First-principles data

We ran HSE on an As atom (bonded to 1 Ga at 2.52 Å and 2 In at 2.59 to 2.63 Å; 2.7 Å from the defect's centre; 1.9 Å into the In0.5Ga0.5As from the interface) at a Ga dangling bond (backed by two As and one O) with Si in place of the Ga (charge 0; 0.2 Å into the In0.5Ga0.5As from the interface) in a stack of Al2O3 on In0.5Ga0.5As(001) (cation-term.) (remark: one small model of the interface; the alloy is an ordered stand-in) and found that its arsenic partial atomic charge (IAO scheme, ground state) is -0.22 e.